Calculated properties

compound; space group; case; functional; result
Rh; Fm-3m; Cr on Rh's site at the 1/2⟨110⟩ 60° dislocation, Burgers vector 1/2⟨110⟩, line along ⟨110⟩, glide plane (111), one defect per 8.0 Å of line; GGA-PBEsol; "bulk value of the shortest Cr bond length 2.63 Å; Löwdin partial charge of Cr in bulk material 0.39 e; Hirshfeld μ(Cr), bulk site 0.69 Bohr magnetons"
Cu; Fm-3m; Cr on Cu's site at the 1/2⟨110⟩ edge dislocation, Burgers vector 1/2⟨110⟩, line along ⟨112⟩, glide plane (111), one defect per 8.7 Å of line; GGA-PBEsol; "bulk value of the shortest Cr bond length 2.54 Å; Löwdin partial charge of Cr in bulk material 0.04 e; Hirshfeld μ(Cr), bulk site 2.89 Bohr magnetons"
GaN; P6₃mc; Cr substituting for Ga at a mixed (a+c) threading dislocation, b = 1/3⟨11-23⟩, line direction [0001], slip plane (11̄00), lowest-energy core found, one defect every 10.4 Å along the line; r²SCAN; "nearest-neighbor distance of Cr in bulk, q = +1 1.88 Å; Lowdin charge of Cr, bulk defect in charge state +1 1.35 e; Hirshfeld magnetic moment of Cr in the bulk in charge state +1 1.85 Bohr magnetons"